DFT results

compound & case & theory & remark & result \\
\hline
Ba-substituted perovskite SrTiO3 (1 Ba on Sr sites per 4 formula units) & stress-free, space group Pm, pseudocubic axes a ≤ b ≤ c & PBEsol & not checked against measurements; a lower form of the perovskite cell exists & lattice parameter along the a axis 3.910 angstrom; lattice parameter b 3.922 angstrom; lattice parameter c 3.922 angstrom; unit-cell volume per formula unit (V/Z) 60.14 Å^3; mean bridging-anion bond angle between neighbouring octahedra 174.7 °; maximum lattice angle deviation from 90° 0.1 ° \\
wurtzite AlN with Sc on 16.7% of the cation sites & (0001) film at 0% biaxial strain, one quasi-random Al40Sc8N48 cell & LDA & not checked against measurements & cell parameter a 3.163 angstrom; lattice constant c 4.952 angstrom \\
Mg and Si co-doped wurtzite AlN (8.33% and 8.33% of cation sites, respectively) & (0001) growth plane, 0% biaxial strain, disorder represented by a single quasi-random Al40Mg4Si4N48 supercell & PBEsol & not checked against measurements & cell parameter a 3.119 angstrom; lattice constant c 4.993 angstrom \\
anatase TiO2:Al,Ta (4 Al and 4 Ta at Ti sites, 8-formula-unit cell) & energetically most favorable arrangement found, stress-free (P2/c), referred to the ideal anatase cell with a ≤ b & r2SCAN+rVV10 & not checked against measurements & lattice parameter along the a axis 3.763 angstrom; lattice parameter b 3.763 angstrom; lattice parameter c 9.574 angstrom; unit-cell volume per formula unit (V/Z) 33.90 Å^3; maximum lattice angle deviation from 90° 0.2 ° \\